Computed values

compound & functional & d$_{min}$(Ti_ads-Ti_surf) [Å] & smallest bond length between Ti of the adsorbate and Al of the surface [Å] & smallest bond length between C of the adsorbate and Al of the surface [Å] & longest titanium-carbon bond length in the adsorbate [Å] & longest C-C bond length in the adsorbate [Å] \\
\hline
Ti(cyclo[CCHCHCHCH]) adsorbed on Al-terminated γ-TiAl(110) & rev-vdW-DF2 & 2.62 & 2.75 & 1.99 & 2.40 & 1.45 \\